{"compound": "L12 Pt3Sn", "space_group": "Pm-3m, cubic", "system": "(110) surface plane", "method": "PBEsol", "surface formation energy [J/m²]": 1.77}
{"compound": "Al2 S5 Sr2", "space_group": "P41212, tetragonal", "system": "(100) surface plane", "method": "r2SCAN", "surface formation energy [J/m²]": 0.45}
{"compound": "orthorhombic silicon diselenide", "space_group": "Ibam, orthorhombic", "system": "(130) surface plane", "method": "r2SCAN+rVV10", "surface formation energy [J/m²]": 0.13}
{"compound": "Al2 C1 S1", "space_group": "Pna21, orthorhombic", "system": "(001) surface plane", "method": "r2SCAN", "remark": "may be polar", "surface formation energy [J/m²]": 1.55}
{"compound": "Hf1 Zr2", "space_group": "Cmcm, orthorhombic", "system": "(021) surface plane", "method": "r2SCAN", "surface formation energy [J/m²]": 1.82}
{"compound": "TlLa7GaAl7O24", "space_group": "R3", "system": "(11-20) surface", "method": "r2SCAN", "surface formation energy [J/m²]": 1.41}
{"compound": "B2 Co5 Ge1 Zr2", "space_group": "P4/mbm, tetragonal", "system": "(100) surface plane", "method": "r2SCAN", "surface formation energy [J/m²]": 2.43}
{"compound": "Cd5 Te8 Tl2", "space_group": "I-4m2, tetragonal", "system": "(101) surface plane", "method": "r2SCAN+rVV10", "remark": "may be polar", "surface formation energy [J/m²]": 0.42}
{"compound": "O4 Pd1 Te1", "space_group": "Cmmm, orthorhombic", "system": "(010) surface plane", "method": "r2SCAN", "surface formation energy [J/m²]": 0.68}
{"compound": "Ba3SnGe3Se", "space_group": "Pnma", "system": "(211) surface", "method": "r2SCAN", "surface formation energy [J/m²]": 0.41}
{"compound": "As2 Ca1 Pd2", "space_group": "I4/mmm, tetragonal", "system": "(102) surface plane", "method": "r2SCAN", "surface formation energy [J/m²]": 0.72}
{"compound": "O8 Ti3 Zn2", "space_group": "P63mc, hexagonal", "system": "(10-13) surface plane", "method": "r2SCAN", "surface formation energy [J/m²]": 1.00}
{"compound": "Ir1 Si1 V1", "space_group": "F-43m, cubic", "system": "(331) surface plane", "method": "r2SCAN", "remark": "may be polar", "surface formation energy [J/m²]": 2.50}
{"compound": "Al4 C15 N3 P1 Si13", "space_group": "P3, trigonal", "system": "(11-21) surface plane", "method": "r2SCAN", "remark": "may be polar", "surface formation energy [J/m²]": 3.44}
{"compound": "Li5AlTe4", "space_group": "P21/m", "system": "(101) surface", "method": "r2SCAN", "surface formation energy [J/m²]": 0.23}
{"compound": "Al2 Hg1 O6 Si1", "space_group": "C2, monoclinic", "system": "(11-1) surface plane", "method": "r2SCAN", "remark": "may be polar", "surface formation energy [J/m²]": 1.03}
{"compound": "titanium(IV) phosphide", "space_group": "R-3m, rhombohedral", "system": "(0001) surface plane", "method": "r2SCAN", "surface formation energy [J/m²]": 0.84}
{"compound": "Gd1 Hg7 Li1 S8 Se8 Zn7", "space_group": "Cm, monoclinic", "system": "(001) surface plane", "method": "r2SCAN+rVV10", "remark": "may be polar", "surface formation energy [J/m²]": 0.49}
{"compound": "ZrMnZn4", "space_group": "F-43m", "system": "(211) surface", "method": "r2SCAN", "surface formation energy [J/m²]": 1.32}
{"compound": "Ba2 O3 Pt1 Sc1", "space_group": "P4/nmm, tetragonal", "system": "(201) surface plane", "method": "r2SCAN", "surface formation energy [J/m²]": 0.57}
{"compound": "B4 Bi2 Na1 Ta11", "space_group": "Pmmm, orthorhombic", "system": "(001) surface plane", "method": "r2SCAN", "surface formation energy [J/m²]": 0.31}
{"compound": "Ru8 Sc3 Sn2 Ta3", "space_group": "Pm-3m, cubic", "system": "(210) surface plane", "method": "r2SCAN+rVV10", "surface formation energy [J/m²]": 2.85}
{"compound": "Al4 Co1 Mn8 Ni3", "space_group": "P-43m, cubic", "system": "(111) surface plane", "method": "r2SCAN", "surface formation energy [J/m²]": 2.01}
{"compound": "Be1 Ca7 F48 Mg16", "space_group": "Cm, monoclinic", "system": "(110) surface plane", "method": "r2SCAN", "surface formation energy [J/m²]": 0.73}